DFT results

crystal  space group  case  method  remark  result
K5AuO2Te  P4/mmm  point defect Pb_Au, 1 out of 4  r²SCAN  -  length of lattice vector a 5.422 angstrom; lattice parameter c 9.219 angstrom; mean dopant-site bond length (CN = 2) 2.146 angstrom; ΔV/V (per-atom volumes) 1.387 %
Ti2Fe  I4/mmm  (101) surface plane, film thickness 8.4 Å  HSE  -  WF 3.15 eV
Nb5MoSn2  P-4m2  neutral C interstitial, 32-atom cell, from the pure elements  GGA-PBEsol  -  defect formation energy 1.21 eV
Sc3AsSe2  C2/m  (010) surface plane, film thickness 17.2 Å  r²SCAN  -  surface energy γ 1.25 J/m²
Ti4SiBi2  I4/mcm  (101) surface plane, film thickness 8.9 Å  r²SCAN  -  mean nearest-neighbor separation 2.602 angstrom; vertical distance between the film's topmost and bottommost nuclei 7.822 angstrom; shortest interatomic contact 2.449 angstrom
ZrTiPdIn  P4mm  (110) surface plane, film thickness 12.8 Å  MGGAC  -  WF 4.16 eV
RuPt5Pd4  P4/mmm  -  HSE12s  -  theoretical energy band gap 0.00 eV
Ag2Cr3TaS8  P2/m  neutral Cr vacancy (site 1 of 2), 28-atom cell  BLYP  not the ground state  total spin moment per cell 12 μ_B; maximum atom-resolved spin moment 2.678 μ_B
Pb3SnO6  R-3  (11-20) surface plane, film thickness 11.9 Å  HSE  -  mean nearest-neighbor separation 2.093 angstrom; vertical distance between the film's topmost and bottommost nuclei 11.39 angstrom; shortest interatomic contact 1.962 angstrom
Ba2MgF6  P-3m1  -  r²SCAN  -  atomic volume 14.3 A^3/atom
ReOCl4  I4  S substituting for O, 1 in 5  optB88-vdW  -  theoretical gap between the highest occupied and lowest unoccupied levels 0.000 eV
Sc4HfTiO10  Cm  neutral point defect Ti_Sc (site 2 of 4), supercell size: 48 atoms, reference: pure elements  BEEF-vdW  doubtful: it includes the strain energy of another functional's geometry  defect formation energy 1.88 eV
Ga3Bi  P63/mmc  (10-10) surface plane, film thickness 5.7 Å  OFR2  doubtful  electronic density of states near the Fermi level (within about 0.2 eV) 0.412 states/eV per atom
Y6N5F  C2/m  (010) surface plane, film thickness 15.5 Å  r²SCAN  -  electronic density of states near the Fermi level (within about 0.2 eV) 0.212 states/eV per atom
PbSn2HgTe4  P2/m  In substituting for Sn (site 2 of 2), 12.5% In  HSE  -  electronic density of states near the Fermi level (within about 0.4 eV) 0.249 states/eV per atom
PbSn2Te3  Immm  (010) surface plane, film thickness 15.9 Å  r²SCAN  -  E_vac − E_CBM 3.69 eV
YVN2  P63/mmc  -  GGA-PBEsol  -  atomic volume 10.9 A^3/atom
ErNiC2  Amm2  -  HISS  -  net magnetization 0.76 Bohr magnetons per atom
Bi2Sb2Ga2Te9  -  sheet  SCAN+rVV10  -  E_vac − E_CBM 4.34 eV
MnRuRhGe  F-43m  -  GGA-PBEsol  -  electronic density of states near the Fermi level (within about 0.4 eV) 0.545 states/eV per atom; spin polarization near the Fermi level 86.71 %; maximum atom-resolved spin moment 3.311 μ_B
Nb4Mn3Fe  Pmmm  neutral H interstitial, 32-atom cell, from the pure elements  r²SCAN  -  defect formation energy -0.06 eV
Fe2Pt2Pd5  C2/m  -  GGA-PBEsol  -  frequency of the lowest Γ-point optical mode (negative values denote imaginary frequencies) 80.08 1/cm
Cd4HgS4Se  P1  point defect As_S (site 4 of 4), 1 out of 12  r²SCAN+D3(BJ)  -  theoretical largest energy gap near the Fermi level 0.771 eV; theoretical gap between the highest occupied and lowest unoccupied levels 0.000 eV
Sr4SbTe2Cl  I4/mmm  (100) surface, 6.5 Å film  GGA-PBEsol  -  surface energy γ 0.33 J/m²